Calculated properties

| compound | symmetry | method | remark | result |
|---|---|---|---|---|
| NiPb3P4 | I-42m | GGA-PBE | - | lowest zone-centre optic mode frequency (negative when imaginary) 52.10 cm⁻¹ |
| Br4 Cl2 Cs2 Ge1 Sn1 | Pmmm, orthorhombic | PET-OMat-S (machine-learned potential) | doubtful: the cell and its end members may not have kept one structure | mixing enthalpy with respect to P4/mmm Cs₂SnGeBr₆ and P4/mmm Cs₂SnGeCl₆ 8.136 meV/atom |